Calculated properties

vacuum-separated HfO2 (111) slab containing 5 cation layers and constructed from the monoclinic structure (space group P21/c), with 1 H2O taken up on each face per 49 Å² cell by r²SCAN+rVV10 (remark: not checked against measurements) → mean bond length in cation plane 1 from each surface, averaged over both sides 2.111 Å, mean bond length in cation plane 2 from each surface, averaged over both sides 2.120 Å, mean bond length in cation plane 3 from each surface, averaged over both sides 2.123 Å
vacuum-separated Hf0.5Zr0.5O2 (110) slab containing 8 cation layers and constructed from the monoclinic structure (space group P21/c), Hf and Zr in alternate planes, in-plane lattice relaxed, with areas as cut, bare by r²SCAN+rVV10 (remark: not checked against measurements) → mean bond length in cation plane 1 from each surface, averaged over both sides 2.075 Å, mean bond length in cation plane 2 from each surface, averaged over both sides 2.130 Å, mean bond length in cation plane 3 from each surface, averaged over both sides 2.122 Å, mean bond length in cation plane 4 from each surface, averaged over both sides 2.128 Å
a free-standing (001) film of 2 cation layers cut from brookite (Pbca) TiO2, indexed on a 9.2 × 5.4 × 5.1 Å cell, bare by r²SCAN+rVV10 (remark: not checked against measurements; the film left that phase as it relaxed, and what it became depends on the search) → mean bond length in cation plane 1 from each surface, averaged over both sides 1.831 Å
a free-standing (110) film of 7 cation layers cut from monoclinic (P21/c) ZrO2, bare by r²SCAN+rVV10 (remark: not checked against measurements) → average nearest-neighbour bond length in cation plane 1 starting from the higher-vacuum-level face 2.051 Å, average nearest-neighbour bond length in cation plane 2 starting from the higher-vacuum-level face 2.154 Å, average nearest-neighbour bond length in cation plane 3 starting from the higher-vacuum-level face 2.143 Å, average nearest-neighbour bond length in cation plane 4 starting from the higher-vacuum-level face 2.142 Å, average nearest-neighbour bond length in cation plane 5 starting from the higher-vacuum-level face 2.136 Å, average nearest-neighbour bond length in cation plane 6 starting from the higher-vacuum-level face 2.138 Å